{"compound": "beta-AsLiO5V", "method": "r2SCAN+U", "density [g/cm³]": 3.89, "energy above competing phases [meV/atom]": -28}
{"compound": "Al3BN4", "space_group": "Cm", "method": "r2SCAN", "density [g/cm³]": 3.30, "energy above competing phases [meV/atom]": 259, "cohesive energy [eV/atom]": 5.82}
{"compound": "CoGa2Al6", "space_group": "P-62m", "method": "r2SCAN", "density [g/cm³]": 4.25, "energy above competing phases [meV/atom]": 54, "cohesive energy [eV/atom]": 3.67, "states at Fermi level [per eV per atom]": 0.26}
{"compound": "Mo4Ta3Ti2", "space_group": "I4/mmm", "method": "r2SCAN", "density [g/cm³]": 11.36, "energy above competing phases [meV/atom]": 30, "cohesive energy [eV/atom]": 6.33, "states at Fermi level [per eV per atom]": 0.81}
{"compound": "Bi3Cl7Se", "space_group": "P3m1", "method": "vdW-DF-cx", "density [g/cm³]": 4.60, "energy above competing phases [meV/atom]": 30}
{"compound": "Ga16La7O36Ta", "space_group": "P1", "method": "r2SCAN", "density [g/cm³]": 6.13, "energy above competing phases [meV/atom]": 94, "cohesive energy [eV/atom]": 5.61}
{"compound": "S2Sc4Te", "space_group": "Pnma", "system": "NSP calculation", "method": "r2SCAN", "density [g/cm³]": 4.31, "cohesive energy [eV/atom]": 5.06, "states at Fermi level [per eV per atom]": 0.507}
{"compound": "K2MgSnTe4", "space_group": "I-42m", "method": "r2SCAN", "density [g/cm³]": 4.35, "energy above competing phases [meV/atom]": -20, "cohesive energy [eV/atom]": 2.89}